- SnTi2 in Cmcm, (001) facet, 11.1 Å film: DFT-r2SCAN vacuum work function 4.19 eV